DFT results

1. V2RuPt (I4/mmm, no. 139): r2SCAN V/N 13.8 Å^3/atom
2. SrNi4As2 (R-3m, no. 166): r²SCAN+rVV10 V/N 15.3 Å^3/atom
3. Pu2Cu7 (Cmcm, no. 63): r2SCAN V/N 15.3 Å^3/atom
4. TaW4Mo4 (I4/mmm, no. 139): r2SCAN V/N 16.0 Å^3/atom